Crystal & Symmetry & Method & Bulk modulus B [GPa] \\
\hline
MgCa$_{2}$S$_{3}$ & Immm & MACE-MPA-0 (machine-learned potential) & 60 \\